Calculated properties

Mo(110)-(2×1)-O (θ = 1/2, 3-fold hollow sites), intact adsorbed H2O, coverage 0.89 per nm² | r²SCAN on r²SCAN+rVV10 geometries | Φ (with adsorbate): 4.47 eV
Ru(0001), with a quarter layer of O in hcp hollows (2×2), intact adsorbed HexSH, coverage 0.99 per nm² | r²SCAN on r²SCAN+rVV10 geometries | Φ (with adsorbate): 3.98 eV
pristine iridium (111) substrate, reacted GaCl3 (split into Cl2Ga (on Ir) and Cl (on Ir)), coverage 0.98 per nm² | r²SCAN on r²SCAN+rVV10 geometries (remark: other products may be lower) | Φ (with adsorbate): 5.80 eV
TiN(111), with a full layer of O in the places of the next N, and H on one O in three, intact adsorbed HfCl4, coverage 1.08 per nm² | r²SCAN on r²SCAN+rVV10 geometries (remark: an idealized termination) | Φ (with adsorbate): 5.52 eV
pristine copper (111) substrate, intact adsorbed SH, coverage 1.14 per nm² | r²SCAN on r²SCAN+rVV10 geometries | Φ (with adsorbate): 4.78 eV
bare Rh(111), reacted SF6 (split into F3S (on Rh) and 3 × F (on Rh)), coverage 1.01 per nm² | r²SCAN on r²SCAN+rVV10 geometries (remark: other products may be lower) | Φ (with adsorbate): 5.68 eV
clean C54-TiSi₂(001), reacted NF3 (split into N (on Si and Ti), F (on Si) and 2 × F (on Ti)), coverage 0.64 per nm² | r²SCAN on r²SCAN+rVV10 geometries (remark: the thin slab distorts; the surface is metastable, as it has a lower form; other products may be lower) | Φ (with adsorbate): 4.48 eV
bare NiSi(010), in the setting Pnma, whose b is the shortest axis, intact adsorbed COS, coverage 0.89 per nm² | r²SCAN on r²SCAN+rVV10 geometries (remark: the thin slab distorts; the surface is metastable, as it has a lower form) | Φ (with adsorbate): 4.83 eV
pristine tungsten (110) substrate, reacted Si(OEt)4 (split into C6H15O3Si (on W) and C2H5O (on W)), coverage 0.88 per nm² | r²SCAN on r²SCAN+rVV10 geometries (remark: other products may be lower) | Φ (with adsorbate): 3.54 eV